{"compound": "PdNiCu4", "space_group": "P4/mmm", "method": "HSE06", "lowest Γ-point phonon frequency excluding acoustic modes (imaginary reported as negative) [cm⁻¹]": 95.82}
{"compound": "In4AlGaP4Sb2", "space_group": "P1", "method": "MACE-MPA-0 (machine-learned potential)", "bulk modulus K [GPa]": 61}